Simulation summary

## La3ScTe4 (Cmmm)
r²SCAN+rVV10 results
bare intraband plasma frequency ħω_p: 4.44 eV
minimum Drude plasma frequency over polarization directions: 4.35 eV
lowest volume plasmon energy Ep: 14.17 eV
solar absorptance of an opaque sample: 52 %
luminous transmittance of a 10 nm thick film: 73 %
energy width ΔE of the hyperbolic window: 0.00 eV

## Ba2Sr2Zn3 (R-3m)
r2SCAN results
bare intraband plasma frequency ħω_p: 2.72 eV
minimum Drude plasma frequency over polarization directions: 2.62 eV
lowest volume plasmon energy Ep: 8.67 eV
−Re(ε)/Im(ε) at a wavelength of 633 nm: 0.42
solar absorptance of an opaque sample: 40 %
luminous transmittance of a 10 nm thick film: 42 %